Ni₂AuZn₈ in C2/m / DFT (r2SCAN) / second-order elastic constant C11 172 GPa / second-order elastic constant C12 115 GPa / second-order elastic constant C13 78.2 GPa / second-order elastic constant C22 148 GPa / second-order elastic constant C23 105 GPa / second-order elastic constant C33 192 GPa